DFT results

| Crystal | Space group | Case | Theory | Remark | E_f [eV per atom] |
|---|---|---|---|---|---|
| Co3Pt5 | P4/mmm | - | LDA | - | -0.07 |
| Gd2Cu2AlGa5 | Amm2 | - | PBEsol | - | -0.51 |
| V2Cu5Ni | P-4m2 | - | SevenNet-l3i5 (machine-learned potential) | - | 0.11 |
| HfSi3S8 | C2/m | - | LDA | doubtful: it includes the strain energy of another functional's geometry | -0.74 |
| Sn2SSe3 | Cm | Cm-ordered, unlike-pair fraction 46% | rVV10 | - | -0.24 |
| ThFe2Si2 | I4/mmm | - | optB86b-vdW | doubtful: it includes the strain energy of another functional's geometry | -0.74 |
| Hf3Pd2Sn3 | P-62m | - | rev-vdW-DF2 | doubtful: it includes the strain energy of another functional's geometry | -0.52 |
| Pb2CdS2Se | Imm2 | - | HSE06 | - | -0.58 |
| Ag2SbScSe4 | Ama2 | - | MACE-MPA-0 (machine-learned potential) | doubtful: it relaxed to a cell whose proportions differ from the given one's by over 8% | -0.50 |
| NbMo2PtSe8 | P2/m | - | rev-vdW-DF2 | - | -0.43 |
| Mg2HfZrSb4 | P2/m | - | r2SCAN | - | -0.49 |
| K6Na6BiSb3 | Cm | - | WC | doubtful: it includes the strain energy of another functional's geometry | -0.48 |
| ScAl6GaAs8 | P3m1 | - | HSE06 | - | -0.65 |
| GeSiO3 | Pm-3m | - | TM | - | -1.87 |
| Ca2Au2Ga3Al | Cm | - | r2SCAN | - | -0.63 |
| In3Ga4BAs8 | P3m1 | - | PET-OMAD-S (machine-learned potential) | - | -0.10 |
| Cu3W13 | Amm2 | - | r2SCAN | - | 0.28 |
| Na2UF8 | I4/mmm | - | r2SCAN | - | -3.35 |
| Y2In2SeS5 | Cm | - | optB88-vdW | doubtful: it includes the strain energy of another functional's geometry | -1.47 |
| In4BP5 | R3m | - | r2SCAN | - | -0.12 |
| Al4ZrTiO10 | Amm2 | - | PBEsol | - | -3.10 |
| LaLiGa | P63/mmc | - | PBEsol | - | -0.35 |
| Mn2ReAl5 | Amm2 | - | PBEsol | - | -0.16 |
| Sc2IrAgAl4 | Amm2 | - | TM | doubtful: it includes the strain energy of another functional's geometry | -0.55 |